Simulation summary

Cs₂HfO₃ (space group No. 63) by HSE06 (remark: doubtful: it includes the strain energy of another functional's geometry) => energy relative to the P21/c structure -78.22 meV/atom
1T-SnSe₂ by r2SCAN+D3(BJ) => energy relative to the P21/c structure -86.51 meV/atom
YTaN₂O (space group No. 154) by LDA (remark: doubtful: it includes the strain energy of another functional's geometry) => energy relative to the P21/c structure 76.23 meV/atom
AuS (space group P63/mmc) by TPSS (remark: doubtful: it includes the strain energy of another functional's geometry) => energy relative to the P21/c structure 308.2 meV/atom
WO3 (space group P4/nmm) by TPSS (remark: doubtful: it includes the strain energy of another functional's geometry) => energy relative to the P21/c structure -4.56 meV/atom
PtSe2 (space group P63/mmc) by LDA (remark: doubtful: it includes the strain energy of another functional's geometry) => energy relative to the P21/c structure 250.1 meV/atom
Cl (space group C2/m) by rev-vdW-DF2 => energy relative to the P21/c structure 11.71 meV/atom